Calculated properties

* LiHC$_2$O$_2$ (P$\bar{1}$, no. 2): r2SCAN electron m* at 18° relative to [10$\bar{1}$] 2.6 m_e, electron m* at 31° relative to [101] 3.6 m_e, conduction-band effective mass at 12° to the b direction 14 m_e
* CmCoH$_6$ (R$\bar{3}$m, no. 166): r2SCAN effective mass of electrons in the (001) plane 0.56 m_e, electron m* (∥ c) 0.53 m_e
* C32H20N4 (P-1): r2SCAN+rVV10 [10$\bar{1}$]-direction electron mass 1.1 m_e, m$_e$* at 29° from the (100) plane normal 4.8 m_e
* CePaSi2O8 (I-4m2): r2SCAN effective mass of electrons in the (001) plane 17 m_e, electron m* (∥ c) 8.0 m_e
* RbCuCdO$_2$ (P2/c, no. 13): r2SCAN electron effective mass in a direction tilted 2 degrees from the a axis 0.71 m_e, m$_e$* at 2° from the ab-plane normal 0.79 m_e, b-axis electron effective mass 1.7 m_e
* C30H18O6 (P-1): r2SCAN+rVV10 electron mass 2° off the c-axis 2.2 m_e, electron effective mass in a direction tilted 13 degrees from the a axis 9.2 m_e, effective electron mass at 7° to the b* axis 37 m_e
* NaAgPdF6 (P-31c): r2SCAN effective mass of electrons in the (001) plane 5.1 m_e, electron m* (∥ c) 2.2 m_e
* Na2Ba6Si4O15 (P21/c): r2SCAN b-axis electron effective mass 0.52 m_e, electron mass 2° off the c-axis 0.61 m_e, m$_e$* at 2° from the (100) plane normal 0.80 m_e